First-principles data

Formula	Symmetry	Case	Functional	Remark	Result
MgO	Fm-3m	P on O's site, net spin 1 μB at charge +2 and 2 μB at charge +1	HSE06 hybrid DFT	one charge is never the lowest (negative U); a lower electronic state was found; such values missed their lab check	relaxation energy (charge +2, from the geometry of charge +1) 1.75 eV; relaxation energy (charge +1, from the geometry of charge +2) 3.33 eV
InGaZnO4 (IGZO)	P2/m, No. 10	Ir on the Ga site, cation-ordered structure, total magnetic moment 0 μB for q = +2 and 1 μB for q = +1	r2SCAN meta-GGA	a lower electronic state was found; such values missed their lab check	relaxation energy (charge +2, from the geometry of charge +1) 0.92 eV; Huang Rhys factor (charge +2, from the geometry of charge +1) 28; effective phonon energy (charge +2, along the +2/+1 configuration coordinate) 27 meV; relaxation energy (charge +1, from the geometry of charge +2) 1.07 eV; Huang Rhys factor (charge +1, from the geometry of charge +2) 31; effective phonon energy (charge +1, along the +2/+1 configuration coordinate) 29 meV
c-silicon	-	Be at a substitutional site, total spin moment of 0 μB in the 0 charge state and 1 μB in the -1 charge state	HISS	the spin is unsure; a lower electronic state was found; such values missed their lab check	relaxation energy (charge 0, from the geometry of charge -1) 0.12 eV; Huang Rhys factor (charge 0, from the geometry of charge -1) 5.6; effective phonon energy (charge 0, along the 0/-1 configuration coordinate) 22 meV; relaxation energy (charge -1, from the geometry of charge 0) 0.25 eV; Huang Rhys factor (charge -1, from the geometry of charge 0) 6.3; effective phonon energy (charge -1, along the 0/-1 configuration coordinate) 39 meV
diamond-cubic germanium	Fd-3m, No. 227	Y at a substitutional site, total spin moment of 0 μB in the +1 charge state and 1 μB in the 0 charge state	DD-r²SCAN	it has rearranged away from the named sites; one charge is never the lowest (negative U); such values missed their lab check	relaxation energy (charge +1, from the geometry of charge 0) 0.02 eV; Huang Rhys factor (charge +1, from the geometry of charge 0) 1.4; effective phonon energy (charge +1, along the +1/0 configuration coordinate) 15 meV; relaxation energy (charge 0, from the geometry of charge +1) 0.03 eV; Huang Rhys factor (charge 0, from the geometry of charge +1) 2.3; effective phonon energy (charge 0, along the +1/0 configuration coordinate) 15 meV
m-hafnium oxide	-	As on the Hf site, total spin moment of 1 μB in the 0 charge state and 0 μB in the -1 charge state	HISS	one charge is never the lowest (negative U); such values missed their lab check	relaxation energy (charge 0, from the geometry of charge -1) 1.11 eV; Huang Rhys factor (charge 0, from the geometry of charge -1) 26; effective phonon energy (charge 0, along the 0/-1 configuration coordinate) 37 meV; relaxation energy (charge -1, from the geometry of charge 0) 1.41 eV; Huang Rhys factor (charge -1, from the geometry of charge 0) 33; effective phonon energy (charge -1, along the 0/-1 configuration coordinate) 38 meV
CuAu-I ordered GaInAs2	-	In-site vacancy, total spin moment of 1 μB in the 0 charge state and 2 μB in the -1 charge state	HISS	from an extrapolated curve; such values missed their lab check	relaxation energy (charge 0, from the geometry of charge -1) 0.15 eV
c-indium oxide	-	O-site vacancy, total spin moment of 0 μB in the +2 charge state and 1 μB in the +1 charge state	HSE06 hybrid DFT	such values missed their lab check	relaxation energy (charge +2, from the geometry of charge +1) 0.51 eV; Huang Rhys factor (charge +2, from the geometry of charge +1) 15; effective phonon energy (charge +2, along the +2/+1 configuration coordinate) 24 meV; effective phonon energy (charge +1, along the +2/+1 configuration coordinate) 15 meV
4H-silicon carbide	P63mc, No. 186	Ni on the Si site, at a hexagonal (h) Si lattice site, total spin moment 1 μB in the +1 charge state and 2 μB in the 0 charge state	r2SCAN meta-GGA	such values missed their lab check	relaxation energy (charge +1, from the geometry of charge 0) 0.23 eV; Huang Rhys factor (charge +1, from the geometry of charge 0) 3.9; effective phonon energy (charge +1, along the +1/0 configuration coordinate) 44 meV; relaxation energy (charge 0, from the geometry of charge +1) 0.24 eV; Huang Rhys factor (charge 0, from the geometry of charge +1) 3.9; effective phonon energy (charge 0, along the +1/0 configuration coordinate) 49 meV